compound	case	theory	remark	minimum barrier for a single hop converting M–H to hydroxyl, q = +1 [eV]	Ea,min of a single metal-to-metal H hop, q = +1 [eV]
single hydrogen atom at an oxygen vacancy site in a-InGaZnO₄	mean over sites	HSE06 (relaxed in HSE06)	a learned potential made the glass; not checked against measurements; in r2SCAN it would probably ionise first at some sites	1.33	1.88